Relaxed structures from a DFT study of Pd on Si's site at the Lomer edge dislocation in Si (Fd-3m)

They can include metastable forms and reference structures, such as a clean host or a free molecule. Learned potentials proposed many of the starting structures, and made any amorphous part.

The defect in the dipole's cell (PdSi559, charge +2), relaxed in r2SCAN:
560
Lattice="19.118 -19.3038 -1.9265 19.1181 19.3038 1.9234 0 0 15.3992" pbc="T T T"
Si 19.2 -17.252 -0.002
Si 21.215 -15.868 -0.004
Si 17.392 -15.842 -0.003
Si 15.903 -11.676 0
Si 19.631 -11.741 -0.004
Si 23.47 -11.734 -0.004
Si 12.115 -11.556 0
Si 25.45 -10.369 -0.004
Si 10.194 -10.283 -0.005
Si 14.051 -10.301 -0.013
Si 17.791 -10.315 -0.004
Si 21.554 -10.345 -0.005
Si 8.27 -6.47 -0.002
Si 12.114 -6.469 -0.004
Si 15.826 -6.31 -0.006
Si 19.534 -6.192 -0.005
Si 23.4 -6.163 -0.005
Si 27.352 -6.033 -0.004
Si 31.273 -6.033 -0.004
Si 10.192 -5.238 -0.002
Si 6.484 -5.023 -0.001
Si 13.901 -5.022 -0.003
Si 17.582 -4.815 -0.005
Si 21.399 -4.803 -0.005
Si 25.292 -4.735 -0.006
Si 33.332 -4.736 -0.004
Si 29.312 -4.568 -0.004
Si 9 -1.245 -0.002
Si 11.383 -1.246 -0.002
Si 5.408 -0.766 -0.001
Si 14.975 -0.765 -0.004
Si 1.536 -0.71 -0.001
Si 18.849 -0.71 -0.004
Si 22.725 -0.664 -0.006
Si 35.899 -0.664 -0.006
Si 26.663 -0.525 -0.012
Si 31.961 -0.524 -0.012
Si 18.849 -18.594 1.923
Si 17.586 -14.486 1.922
Si 21.398 -14.498 1.921
Si 19.536 -13.106 1.921
Si 23.398 -13.135 1.921
Si 15.835 -12.989 1.923
Si 10.193 -9.005 1.925
Si 14.046 -9.012 1.916
Si 17.79 -8.981 1.921
Si 21.555 -8.954 1.92
Si 25.451 -8.933 1.921
Si 29.312 -8.927 1.921
Si 8.258 -7.745 1.924
Si 12.128 -7.745 1.922
Si 15.898 -7.627 1.916
Si 19.633 -7.558 1.92
Si 23.473 -7.567 1.919
Si 27.377 -7.482 1.92
Si 10.191 -3.993 1.923
Si 6.579 -3.722 1.924
Si 13.804 -3.722 1.921
Si 17.386 -3.461 1.92
Si 21.218 -3.433 1.919
Si 25.167 -3.333 1.915
Si 33.457 -3.334 1.916
Si 29.313 -3.105 1.92
Si 8.502 -2.479 1.923
Si 11.881 -2.479 1.923
Si 4.982 -2.099 1.924
Si 15.402 -2.097 1.921
Si 19.2 -2.053 1.921
Si 23.061 -2.016 1.92
Si 35.563 -2.016 1.92
Si 27.066 -1.883 1.917
Si 31.559 -1.883 1.918
Si 7.938 1.894 1.923
Si 12.446 1.893 1.923
Si 3.938 2.019 1.924
Si 16.447 2.019 1.922
Si 20.304 2.052 1.923
Si 24.098 2.096 1.926
Si 34.526 2.097 1.925
Si 27.606 2.472 1.939
Si 31.018 2.473 1.937
Si 10.191 3.11 1.923
Si 6.043 3.342 1.923
Si 14.341 3.341 1.923
Si 18.288 3.435 1.923
Si 22.114 3.46 1.925
Si 25.691 3.724 1.929
Si 32.933 3.725 1.928
Si 8.257 7.482 1.923
Si 12.129 7.482 1.923
Si 16.034 7.568 1.923
Si 19.874 7.561 1.922
Si 23.603 7.626 1.925
Si 27.388 7.752 1.925
Si 10.193 8.927 1.923
Si 14.054 8.934 1.923
Si 17.951 8.956 1.923
Si 21.715 8.988 1.923
Si 25.452 9.005 1.915
Si 23.676 12.992 1.921
Si 16.107 13.139 1.923
Si 19.97 13.11 1.923
Si 18.106 14.499 1.923
Si 21.922 14.487 1.923
Si 29.311 3.959 2.03
Si 19.203 -17.251 3.847
Si 21.218 -15.867 3.846
Si 17.394 -15.843 3.846
Si 15.905 -11.676 3.847
Si 19.635 -11.739 3.846
Si 23.472 -11.733 3.846
Si 12.134 -11.543 3.848
Si 25.451 -10.368 3.846
Si 10.194 -10.291 3.848
Si 14.061 -10.288 3.846
Si 17.793 -10.315 3.846
Si 21.557 -10.343 3.846
Si 8.269 -6.471 3.849
Si 12.114 -6.47 3.847
Si 15.822 -6.317 3.845
Si 19.534 -6.192 3.845
Si 23.4 -6.163 3.843
Si 27.351 -6.034 3.845
Si 31.273 -6.034 3.845
Si 10.192 -5.239 3.848
Si 6.484 -5.023 3.849
Si 13.901 -5.022 3.846
Si 17.579 -4.819 3.845
Si 21.399 -4.802 3.844
Si 25.293 -4.734 3.842
Si 33.331 -4.735 3.843
Si 29.312 -4.571 3.844
Si 9 -1.246 3.848
Si 11.383 -1.246 3.848
Si 5.41 -0.767 3.849
Si 14.972 -0.766 3.846
Si 1.541 -0.712 3.849
Si 18.845 -0.711 3.846
Si 22.719 -0.668 3.847
Si 35.905 -0.668 3.847
Si 26.659 -0.552 3.849
Si 31.967 -0.551 3.85
Si 7.544 0.544 3.848
Si 12.839 0.544 3.848
Si 3.603 0.667 3.849
Si 16.782 0.667 3.847
Si 20.657 0.709 3.847
Si 24.529 0.764 3.849
Si 34.098 0.765 3.848
Si 10.192 4.571 3.848
Si 6.17 4.74 3.848
Si 14.215 4.738 3.848
Si 18.106 4.805 3.848
Si 21.92 4.816 3.849
Si 8.232 6.035 3.848
Si 12.153 6.035 3.848
Si 16.106 6.167 3.848
Si 19.969 6.196 3.849
Si 23.671 6.314 3.849
Si 27.381 6.476 3.847
Si 31.244 6.475 3.848
Si 17.95 10.347 3.848
Si 21.714 10.321 3.848
Si 25.456 10.293 3.842
Si 14.055 10.369 3.848
Si 16.032 11.735 3.847
Si 19.871 11.744 3.848
Si 23.606 11.678 3.844
Si 12.129 11.821 3.847
Si 22.115 15.842 3.848
Si 18.287 15.871 3.847
Si 20.304 17.251 3.848
Si 28.119 1.231 3.855
Si 30.506 1.232 3.854
Si 25.597 5.027 3.851
Si 33.028 5.027 3.85
Si 29.312 5.27 3.897
Si 18.85 -18.594 5.771
Si 17.587 -14.486 5.77
Si 21.399 -14.498 5.772
Si 19.537 -13.106 5.771
Si 23.398 -13.135 5.771
Si 15.836 -12.989 5.77
Si 10.193 -9.005 5.771
Si 14.048 -9.01 5.775
Si 17.791 -8.981 5.771
Si 21.556 -8.952 5.771
Si 25.451 -8.932 5.771
Si 29.312 -8.926 5.772
Si 8.258 -7.745 5.775
Si 12.128 -7.744 5.773
Si 15.899 -7.625 5.775
Si 19.634 -7.556 5.771
Si 23.475 -7.563 5.771
Si 27.377 -7.481 5.771
Si 10.192 -3.993 5.772
Si 6.58 -3.723 5.774
Si 13.803 -3.722 5.772
Si 17.385 -3.462 5.77
Si 21.215 -3.435 5.771
Si 25.162 -3.344 5.771
Si 33.464 -3.345 5.772
Si 29.313 -3.114 5.771
Si 8.502 -2.479 5.773
Si 11.881 -2.479 5.773
Si 4.983 -2.099 5.774
Si 15.402 -2.097 5.771
Si 19.198 -2.055 5.77
Si 23.058 -2.021 5.771
Si 35.567 -2.021 5.771
Si 27.059 -1.903 5.771
Si 31.566 -1.903 5.772
Si 7.939 1.894 5.773
Si 12.445 1.893 5.773
Si 3.94 2.019 5.774
Si 16.446 2.019 5.772
Si 20.303 2.051 5.772
Si 24.099 2.097 5.772
Si 34.527 2.099 5.77
Si 27.616 2.475 5.772
Si 31.01 2.475 5.771
Si 10.192 3.11 5.773
Si 6.044 3.342 5.773
Si 14.34 3.341 5.773
Si 18.288 3.435 5.773
Si 22.114 3.459 5.773
Si 25.697 3.722 5.772
Si 32.93 3.722 5.771
Si 29.313 3.976 5.767
Si 8.258 7.483 5.773
Si 12.129 7.483 5.773
Si 16.032 7.569 5.773
Si 19.87 7.563 5.774
Si 23.6 7.627 5.772
Si 27.371 7.762 5.77
Si 10.193 8.928 5.773
Si 14.053 8.935 5.773
Si 17.947 8.959 5.774
Si 21.712 8.988 5.773
Si 25.444 9.016 5.772
Si 23.68 12.988 5.772
Si 16.106 13.14 5.771
Si 19.97 13.11 5.773
Si 18.106 14.501 5.772
Si 21.924 14.484 5.773
Si 29.313 5.27 7.636
Si 19.201 -17.252 7.696
Si 21.217 -15.868 7.696
Si 17.394 -15.842 7.695
Si 15.902 -11.677 7.694
Si 19.632 -11.74 7.697
Si 23.471 -11.733 7.696
Si 12.117 -11.552 7.692
Si 25.45 -10.368 7.697
Si 10.194 -10.283 7.702
Si 14.054 -10.298 7.703
Si 17.791 -10.315 7.696
Si 21.555 -10.344 7.696
Si 8.27 -6.47 7.699
Si 12.114 -6.469 7.698
Si 15.827 -6.31 7.699
Si 19.534 -6.191 7.697
Si 23.4 -6.162 7.699
Si 27.352 -6.033 7.698
Si 31.273 -6.034 7.698
Si 10.192 -5.238 7.698
Si 6.484 -5.023 7.699
Si 13.901 -5.022 7.697
Si 17.582 -4.814 7.697
Si 21.399 -4.802 7.698
Si 25.293 -4.734 7.7
Si 33.331 -4.734 7.701
Si 29.312 -4.57 7.699
Si 9.001 -1.246 7.698
Si 11.383 -1.246 7.698
Si 5.411 -0.767 7.699
Si 14.973 -0.766 7.696
Si 1.541 -0.712 7.699
Si 18.845 -0.712 7.695
Si 22.72 -0.668 7.696
Si 35.905 -0.668 7.695
Si 26.66 -0.551 7.693
Si 31.967 -0.551 7.693
Si 7.544 0.544 7.698
Si 12.84 0.544 7.697
Si 3.603 0.667 7.699
Si 16.783 0.667 7.697
Si 20.657 0.709 7.696
Si 24.53 0.764 7.695
Si 34.098 0.765 7.693
Si 28.12 1.233 7.692
Si 30.507 1.233 7.689
Si 10.193 4.571 7.698
Si 6.171 4.74 7.698
Si 14.215 4.738 7.698
Si 18.107 4.805 7.698
Si 21.921 4.815 7.697
Si 25.597 5.027 7.692
Si 33.029 5.027 7.692
Si 8.232 6.035 7.698
Si 12.154 6.035 7.698
Si 16.106 6.167 7.698
Si 19.97 6.196 7.698
Si 23.672 6.315 7.696
Si 27.383 6.476 7.693
Si 31.245 6.475 7.694
Si 17.948 10.35 7.699
Si 21.714 10.323 7.698
Si 25.456 10.293 7.701
Si 14.054 10.371 7.698
Si 16.03 11.74 7.699
Si 19.87 11.745 7.699
Si 23.606 11.678 7.702
Si 12.129 11.823 7.698
Si 22.117 15.841 7.698
Si 18.29 15.868 7.698
Si 20.306 17.249 7.697
Si 29.315 3.961 9.505
Si 18.842 -18.593 9.621
Si 17.581 -14.488 9.621
Si 21.395 -14.498 9.622
Si 19.533 -13.108 9.622
Si 23.396 -13.136 9.622
Si 15.838 -12.985 9.62
Si 10.193 -9.002 9.625
Si 14.05 -9.01 9.625
Si 17.789 -8.981 9.621
Si 21.555 -8.953 9.621
Si 25.451 -8.933 9.622
Si 29.312 -8.927 9.622
Si 8.258 -7.744 9.624
Si 12.129 -7.743 9.623
Si 15.897 -7.624 9.622
Si 19.633 -7.559 9.621
Si 23.473 -7.567 9.622
Si 27.377 -7.482 9.622
Si 10.191 -3.992 9.623
Si 6.58 -3.722 9.624
Si 13.804 -3.721 9.622
Si 17.389 -3.458 9.621
Si 21.219 -3.432 9.622
Si 25.169 -3.332 9.627
Si 33.457 -3.333 9.628
Si 29.313 -3.105 9.623
Si 8.502 -2.478 9.623
Si 11.882 -2.478 9.623
Si 4.981 -2.098 9.624
Si 15.403 -2.097 9.621
Si 19.201 -2.051 9.622
Si 23.061 -2.015 9.623
Si 35.563 -2.016 9.623
Si 27.067 -1.882 9.625
Si 31.558 -1.881 9.626
Si 7.939 1.894 9.623
Si 12.446 1.893 9.623
Si 3.939 2.019 9.624
Si 16.448 2.018 9.622
Si 20.306 2.05 9.621
Si 24.101 2.096 9.618
Si 34.528 2.098 9.617
Si 27.608 2.475 9.608
Si 31.02 2.474 9.605
Si 10.192 3.11 9.623
Si 6.044 3.342 9.623
Si 14.342 3.341 9.623
Si 18.29 3.435 9.623
Si 22.116 3.459 9.622
Si 25.693 3.726 9.614
Si 32.936 3.724 9.613
Si 8.257 7.483 9.623
Si 12.129 7.482 9.623
Si 16.034 7.568 9.624
Si 19.873 7.562 9.624
Si 23.601 7.627 9.62
Si 27.389 7.751 9.616
Si 10.193 8.927 9.623
Si 14.054 8.935 9.623
Si 17.949 8.957 9.624
Si 21.713 8.988 9.623
Si 25.452 9.004 9.629
Si 23.676 12.993 9.625
Si 16.106 13.141 9.627
Si 19.97 13.111 9.624
Si 18.106 14.501 9.625
Si 21.922 14.488 9.624
Si 29.321 5.253 11.345
Si 19.161 -17.246 11.547
Si 21.194 -15.868 11.546
Si 17.341 -15.836 11.546
Si 15.899 -11.677 11.547
Si 19.631 -11.74 11.546
Si 23.47 -11.734 11.546
Si 12.115 -11.556 11.549
Si 25.45 -10.369 11.546
Si 10.194 -10.284 11.548
Si 14.048 -10.3 11.547
Si 17.789 -10.316 11.546
Si 21.554 -10.345 11.545
Si 8.27 -6.469 11.548
Si 12.115 -6.468 11.547
Si 15.827 -6.31 11.546
Si 19.534 -6.192 11.545
Si 23.4 -6.163 11.546
Si 27.352 -6.033 11.546
Si 31.273 -6.033 11.547
Si 10.192 -5.237 11.548
Si 6.484 -5.022 11.549
Si 13.902 -5.021 11.547
Si 17.582 -4.815 11.545
Si 21.399 -4.804 11.546
Si 25.292 -4.735 11.547
Si 33.332 -4.736 11.548
Si 29.312 -4.568 11.547
Si 9 -1.245 11.548
Si 11.383 -1.245 11.548
Si 5.408 -0.766 11.55
Si 14.976 -0.765 11.547
Si 18.85 -0.709 11.547
Si 22.727 -0.664 11.549
Si 35.9 -0.664 11.549
Si 7.542 0.544 11.548
Si 12.842 0.544 11.547
Si 3.599 0.667 11.549
Si 16.788 0.667 11.547
Si 20.666 0.71 11.547
Si 24.539 0.769 11.544
Si 34.09 0.77 11.542
Si 28.13 1.277 11.547
Si 30.497 1.275 11.543
Si 10.193 4.571 11.548
Si 6.169 4.739 11.548
Si 14.217 4.738 11.548
Si 18.112 4.804 11.548
Si 21.928 4.813 11.548
Si 25.596 5.028 11.535
Si 33.034 5.029 11.533
Si 8.231 6.035 11.548
Si 12.155 6.034 11.548
Si 16.109 6.166 11.549
Si 19.975 6.194 11.549
Si 23.672 6.317 11.546
Si 17.95 10.348 11.549
Si 21.715 10.322 11.548
Si 14.055 10.37 11.549
Si 16.032 11.736 11.549
Si 19.871 11.744 11.549
Si 23.607 11.678 11.548
Si 12.129 11.822 11.549
Si 22.114 15.844 11.549
Si 20.303 17.252 11.549
Si 1.536 -0.709 11.551
Si 26.667 -0.522 11.555
Si 31.962 -0.523 11.555
Si 27.393 6.456 11.557
Si 31.244 6.46 11.556
Si 25.455 10.293 11.55
Si 18.287 15.871 11.55
Si 18.841 -18.594 13.472
Si 17.578 -14.488 13.471
Si 21.393 -14.499 13.47
Si 19.531 -13.108 13.469
Si 23.395 -13.137 13.47
Si 15.835 -12.985 13.473
Si 10.193 -9.002 13.471
Si 14.05 -9.009 13.467
Si 17.789 -8.981 13.471
Si 21.555 -8.954 13.47
Si 25.451 -8.933 13.471
Si 29.312 -8.927 13.471
Si 8.257 -7.744 13.473
Si 12.129 -7.743 13.471
Si 15.898 -7.624 13.47
Si 19.633 -7.558 13.47
Si 23.473 -7.567 13.47
Si 27.377 -7.481 13.471
Si 10.191 -3.992 13.473
Si 6.58 -3.722 13.474
Si 13.804 -3.721 13.472
Si 17.388 -3.459 13.469
Si 21.217 -3.434 13.47
Si 25.166 -3.335 13.47
Si 33.459 -3.336 13.471
Si 29.313 -3.104 13.471
Si 8.502 -2.478 13.473
Si 11.882 -2.478 13.473
Si 4.981 -2.099 13.474
Si 15.403 -2.097 13.471
Si 19.201 -2.053 13.471
Si 23.06 -2.018 13.471
Si 35.564 -2.019 13.471
Si 27.063 -1.884 13.471
Si 31.563 -1.885 13.471
Si 7.934 1.894 13.473
Si 12.45 1.894 13.472
Si 3.923 2.021 13.473
Si 16.462 2.02 13.472
Si 20.344 2.056 13.472
Si 24.182 2.107 13.472
Si 34.443 2.108 13.47
Si 27.761 2.569 13.479
Si 30.866 2.569 13.471
Si 10.191 3.111 13.472
Si 6.035 3.342 13.473
Si 14.349 3.341 13.473
Si 18.311 3.435 13.473
Si 22.166 3.465 13.473
Si 25.783 3.762 13.473
Si 32.844 3.763 13.47
Pd 29.313 4.287 13.46
Si 8.257 7.483 13.473
Si 12.129 7.482 13.473
Si 16.034 7.568 13.473
Si 19.874 7.562 13.473
Si 23.606 7.626 13.472
Si 27.392 7.746 13.47
Si 10.193 8.927 13.473
Si 14.055 8.934 13.473
Si 17.951 8.957 13.473
Si 21.716 8.987 13.473
Si 25.458 9.002 13.471
Si 23.676 12.993 13.472
Si 16.107 13.139 13.474
Si 19.97 13.11 13.473
Si 18.106 14.5 13.474
Si 21.922 14.487 13.473
Si 7.542 0.544 15.398
Si 12.841 0.544 15.397
Si 3.598 0.667 15.399
Si 16.786 0.667 15.397
Si 20.663 0.71 15.398
Si 24.537 0.769 15.4
Si 34.089 0.77 15.398
Si 28.129 1.271 15.403
Si 30.496 1.273 15.399
Si 10.192 4.571 15.397
Si 6.168 4.739 15.397
Si 14.217 4.738 15.397
Si 18.11 4.804 15.397
Si 21.926 4.814 15.398
Si 25.592 5.029 15.409
Si 33.031 5.029 15.408
Si 8.23 6.035 15.397
Si 12.154 6.034 15.397
Si 16.108 6.165 15.397
Si 19.973 6.193 15.396
Si 23.669 6.318 15.399
Si 27.385 6.458 15.386
Si 31.231 6.451 15.382
Si 17.95 10.348 15.398
Si 21.716 10.321 15.397
Si 25.455 10.293 15.393
Si 14.055 10.37 15.398
Si 16.032 11.736 15.398
Si 19.872 11.743 15.398
Si 23.607 11.678 15.396
Si 12.129 11.822 15.398
Si 22.114 15.843 15.398
Si 18.288 15.869 15.398
Si 20.304 17.25 15.397
Si 29.305 5.24 15.579
